Calculated properties

[r2SCAN] regular O atom (as a self-trapping site) near the interface of amorphous Al2O3 on amorphous InGa3Zn2O8, site with 1 Ga and 2 In neighbors in amorphous InGa3Zn2O8, 5.8 Å away from interface 1 (remark: one site in one model; shallow levels aren't counted): charge state stable throughout the band gap of amorphous InGa3Zn2O8 = 0.00 e